First-principles data

crystal, space group, functional, result
rhombohedral Bi2ZnPdO6, "R3, No. 146", r²SCAN shifted to the HSE06 gap, calculated optical absorption onset relative to Eg 0.19 eV; direct absorption edge (α = 10 μm⁻¹) 2.46 eV; α_dir(589 nm) 1.8 per μm; maximum theoretical PV efficiency for a 0.5-micrometer-thick absorber (direct absorption only) 20.2 %
monoclinic Rh4Pt3Cu, "C2/m, No. 12", r2SCAN, 4d orbital population per Rh atom (occupied states) 8.2; band center ε_4d − EF of occupied Rh states -2.77 eV; 5d orbital population per Pt atom (occupied states) 8.9; band center ε_5d − EF of occupied Pt states -3.83 eV; 3d orbital population per Cu atom (occupied states) 9.7; band center ε_3d − EF of occupied Cu states -2.54 eV